HISS run on Ni4MnFe2 (space group Imm2, orthorhombic) finished: density of states within about 0.2 eV of the Fermi level = 0.352 states/eV per atom, spin polarisation near the Fermi level = -45.26 %, largest spin moment on one atom = 3.837 μB